Computed values

r2SCAN+rVV10 predicts that melt-quenched amorphous Ge42Se29Te29 (remark: a learned potential made the glass; this method failed its lab check; its conductivities tend to be low) has a harmonic (Allen-Feldman) thermal conductivity at 600 K of 0.159 W/mK.
r2SCAN+rVV10 gives melt-quenched amorphous Hf0.91Zr0.09O0.88N0.75 (remark: a learned potential made the glass; this method failed its lab check; its conductivities tend to be low) a harmonic (Allen-Feldman) thermal conductivity at 100 K of 0.417 W/mK, a harmonic (Allen-Feldman) thermal conductivity at 150 K of 0.563 W/mK, a harmonic (Allen-Feldman) thermal conductivity at 200 K of 0.677 W/mK, a harmonic (Allen-Feldman) thermal conductivity at 250 K of 0.762 W/mK, a harmonic (Allen-Feldman) thermal conductivity at 400 K of 0.901 W/mK and a harmonic (Allen-Feldman) thermal conductivity at 500 K of 0.944 W/mK.
r2SCAN+rVV10 gives amorphous Hf69Nb25Bi6 oxide (remark: a learned potential made the glass; this method failed its lab check; its conductivities tend to be low) a harmonic (Allen-Feldman) thermal conductivity at 100 K of 0.362 W/mK, a harmonic (Allen-Feldman) thermal conductivity at 150 K of 0.500 W/mK, a harmonic (Allen-Feldman) thermal conductivity at 200 K of 0.608 W/mK, a harmonic (Allen-Feldman) thermal conductivity at 250 K of 0.688 W/mK, a harmonic (Allen-Feldman) thermal conductivity at 400 K of 0.823 W/mK and a harmonic (Allen-Feldman) thermal conductivity at 500 K of 0.865 W/mK.
r2SCAN+rVV10 gives melt-quenched amorphous Se25Si25Te50 (remark: a learned potential made the glass; this method failed its lab check; its conductivities tend to be low) a harmonic (Allen-Feldman) thermal conductivity at 100 K of 0.107 W/mK, a harmonic (Allen-Feldman) thermal conductivity at 150 K of 0.113 W/mK, a harmonic (Allen-Feldman) thermal conductivity at 200 K of 0.116 W/mK, a harmonic (Allen-Feldman) thermal conductivity at 250 K of 0.117 W/mK, a harmonic (Allen-Feldman) thermal conductivity at 400 K of 0.119 W/mK and a harmonic (Allen-Feldman) thermal conductivity at 500 K of 0.120 W/mK.
r2SCAN+rVV10 predicts that amorphous Ge22Te46Se32 (remark: a learned potential made the glass; this method failed its lab check; its conductivities tend to be low) has a harmonic (Allen-Feldman) thermal conductivity at 600 K of 0.128 W/mK.
r2SCAN+rVV10 gives melt-quenched amorphous Al0.57Si0.43O0.7N0.67 (remark: a learned potential made the glass; this method failed its lab check; its conductivities tend to be low) a harmonic (Allen-Feldman) thermal conductivity at 600 K of 1.71 W/mK.
r2SCAN+rVV10 gives melt-quenched amorphous C0.7H0.3 (1.951 g/cm3) (remark: a learned potential made the glass; this method failed its lab check; its conductivities tend to be low) a harmonic (Allen-Feldman) thermal conductivity at 100 K of 0.405 W/mK, a harmonic (Allen-Feldman) thermal conductivity at 150 K of 0.674 W/mK, a harmonic (Allen-Feldman) thermal conductivity at 200 K of 0.922 W/mK, a harmonic (Allen-Feldman) thermal conductivity at 250 K of 1.14 W/mK, a harmonic (Allen-Feldman) thermal conductivity at 400 K of 1.60 W/mK and a harmonic (Allen-Feldman) thermal conductivity at 500 K of 1.80 W/mK.
r2SCAN+rVV10 gives melt-quenched amorphous ZnO-SnO2-In2O3 (19.1 mol% SnO2 and 6.4 mol% In2O3, balance ZnO) (remark: a learned potential made the glass; this method failed its lab check; its conductivities tend to be low) a harmonic (Allen-Feldman) thermal conductivity at 600 K of 0.896 W/mK.